Computed values

[HSE06-D3(BJ)//r2SCAN+rVV10] clean (1̄11)-oriented slab of monoclinic HfO₂, ligand transfer O* + SiF4 → O-SiF3* + F*, which hands F to a top Hf atom (originally bonded to 6 O), simulation cell with a 1.31 nm² cross-section parallel to the surface (remark: not checked against measurements; a higher saddle may lie on the way; the saddle covers only a later part of the step): activation barrier (from the adsorbed state) = 0.11 eV, transition-state energy (relative to the separated reactants) = -1.89 eV